* heterostructure of monolayer WS2 on polar monolayer α-In2Se3, √7×√7 on 2×2 cells, rotated by 19°, the polar layer strained to fit, the polar layer's dipole away from WS2, which lies on its sixfold side: rev-vdW-DF2 (remark: not checked against measurements) electrostatic potential offset of the upper vacuum from the lower vacuum -0.907 V
* MoSe2 monolayer supported on a polar α-In2Se3-like In2S3 monolayer, 2×2 on √3×√3 cells, rotated by 30°, the polar layer strained to fit, the polar layer's dipole towards MoSe2, which lies on its fourfold side: r2SCAN+rVV10 (remark: not checked against measurements) electrostatic potential offset of the upper vacuum from the lower vacuum 1.649 V
* monolayer ZrS2 on a polar monolayer of α-In2Se3-type Al2Se3, 1×1 on 1×1 cells, the polar layer strained to fit, the polar layer's dipole away from ZrS2, which lies on its sixfold side: rev-vdW-DF2 (remark: not checked against measurements) electrostatic potential offset of the upper vacuum from the lower vacuum -1.884 V
* HfSe2 monolayer supported on a polar α-In2Se3-like In2S3 monolayer, 1×1 on 1×1 cells, the polar layer strained to fit, the polar layer's dipole towards HfSe2, which lies on its fourfold side: HSE06-D3(BJ) on r2SCAN+rVV10 geometries (remark: not checked against measurements) electrostatic potential offset of the upper vacuum from the lower vacuum 1.746 V
* heterobilayer with HfSe2 on top of polar CuBiP2Se6, √3×√3 on 1×1 cells, rotated by 30°, the polar layer strained to fit, the polar layer's dipole away from HfSe2, which lies on its side without the Cu: optB86b-vdW (remark: not checked against measurements) electrostatic potential offset of the upper vacuum from the lower vacuum -0.424 V